CH2CCHCCH on the mixed aluminum/cobalt-terminated CoAl (110) surface
functional: r2SCAN+rVV10//rev-vdW-DF2
remark: the same calculation in rev-vdW-DF2 missed its lab check; the slab's lower magnetic state isn't used
adsorption energy (negative if bound): -5.05 eV
formation energy (against CH4(g) and H2(g)): 5.29 eV

amorphous SiO2 with 4.1 OH per nm², reaction O-[C4H12NSi]* + MoCp2H2 → O-MoH(C5H5)2* + [C4H12NSi]H (MoCp2H2 = bis(cyclopentadienyl)dihydridomolybdenum) at a full inhibitor layer of bis(dimethylamino)dimethylsilane (bound by SiMe2(NMe2)2 + H* → SiC4H12N* + C2H7N; 2.1 per nm²), 1.45 nm² cell, gas at 10 Pa
functional: transition-state theory on rev-vdW-DF2//r2SCAN+rVV10
remark: not checked against measurements; from a constrained structure, not a true saddle; one patch of a glass that a learned potential made; the slab has a lower form; with estimated vibrations
log10 of the rate constant of the reaction from the adsorbed state in s⁻¹ (250 °C): -24.7

C54 TiSi2(001) / 4 atomic planes of hcp Ti(0001) / bcc Mo(110) junction, bottom to top, 7:19:21 surface-cell matching, strain up to 2.9%, close-packed rows rotated by 11° then 0° from one crystal to the next, a < b < c
functional: PBEsol + Landauer transport
remark: the same calculation in r2SCAN missed its lab check on sharp joins of pure metals; an idealized interface; its magnetic state is unsure; a lower structure may exist
specific resistance: 3.99 fΩ m²
mean electron reflection probability (incident from the lower TiSi2): 64.1 %
mean electron reflection probability (incident from the upper Mo): 84.7 %
Landauer conductance per area: 0.1866 ×10¹⁵ S/m²

an α-In2Se3-type monolayer of Ga2S3, at +4% biaxial strain, relaxed from a polar start, fourfold metal below and sixfold above
functional: GGA-PBEsol
remark: not checked against measurements
lattice constant: 3.730 Å
thickness between its outer atomic planes: 5.77 Å
height of the middle anion above the metals' mean: 0.354 Å
out-of-plane 2D polarization (positive upward): -12.07 pC/m
electrostatic potential step (vacuum above minus below): -1.363 V
mean in-plane 2D stress (positive if tensile): 4.96 N/m